Computed values

formula  space group  method  result  experimental value
Mg  R-3m  PBEsol  length of lattice vector a 3.166 angstrom; unit cell dimension c 23.36 angstrom; mass density 1.791 g/cm³; mean distance to the closest neighbouring atom 3.166 angstrom; closest interatomic contact involving magnesium 3.166 angstrom  Mg (P63/mmc): density = 1.74 g/cm³ (cast)
tetragonal LaC₂  I4/mmm  PBE  length of lattice vector a 3.950 angstrom; unit cell dimension c 6.571 angstrom; mass density 5.279 g/cm³; mean distance to the closest neighbouring atom 1.743 angstrom; shortest center-to-vertex distance in the C coordination polyhedron 1.296 angstrom; maximum first-shell bond length around carbon 1.296 angstrom  a = 3.94, c = 6.572 Å (body-centred tetragonal), density = 5290 kg/m³ (CaC2 type)